Calculated properties

With transition-state theory on rev-vdW-DF2//r2SCAN+rVV10, we obtain for the reaction O-H* + MoOCl4 → O-MoOCl3* + HCl at a full inhibitor layer of bis(dimethylamino)dimethylsilane (bound by SiMe2(NMe2)2 + H* → SiC4H12N* + C2H7N; 2.1 per nm²), less one molecule per cell, on amorphous SiO2 with 4.1 OH per nm² (1.45 nm² cell, gas at 10 Pa) (remark: not checked against measurements; one patch of a glass that a learned potential made; the adsorbed precursor is ionized, so this holds only at about one per cell; the reference layer relaxed to a lower form; the slab has a lower form; with estimated vibrations) a log10(net TOF / s⁻¹) at 250 °C, without competing reactions of -3.1, a log10(net TOF / s⁻¹) at 400 °C, without competing reactions of -2.4 and a log10(net TOF / s⁻¹) at 550 °C, without competing reactions of -1.9.